Computed values

| Crystal | Symmetry | Case | Theory | Result |
|---|---|---|---|---|
| 4H-SiC | P63mc | Cl on C's site next to Si on C's site, 4H polytype, charge +2, spin 1/2, on the hexagonal site of C and the quasi-cubic site of C, about Cs symmetry, nucleus: C with 4 Si at 1.84 to 1.88 Å, 1.84 Å from the atom with the most spin, mean of 2 alike | PBEsol on HSE06 geometries | carbon-13 contact hyperfine coupling 21.2 MHz; dipolar ¹³C hyperfine coupling constant T (A∥ = a_iso + 2T) 1.62 MHz; net spin within the atom's Voronoi cell 0.025 electrons |
| cubic diamond (C) | - | germanium substitutional adjacent to a magnesium substitutional, charge +1, spin 1/2, about Cs symmetry, nucleus: C with 3 C at 1.51 to 1.53 Å and 1 Ge at 1.85 Å, 4.26 Å from the atom with the most spin | hybrid DFT (HSE06) | carbon-13 contact hyperfine coupling 21.4 MHz; dipolar ¹³C hyperfine coupling constant T (A∥ = a_iso + 2T) 11.0 MHz; net spin within the atom's Voronoi cell 0.086 electrons; integrated s spin density inside the atomic PAW sphere 0.005 electrons; p-projected spin magnetization within the atom's PAW sphere 0.059 electrons |